formula; symmetry; theory; result
InAl3N4; P3m1; DFT-PBEsol; "lowest optical phonon at the zone centre (negative if imaginary) 93.96 cm⁻¹; mean lattice thermal conductivity at 300 K 89.84 W/(m K); lattice thermal conductivity across the c axis at 300 K 116.4 W/(m K); lattice thermal conductivity along the c axis at 300 K 36.74 W/(m K); mean lattice thermal conductivity at 300 K with a single isotope of each element 90.32 W/(m K)"
KFe₂IO₆; R3; DFT-HSE06; calculated band gap 3.7 eV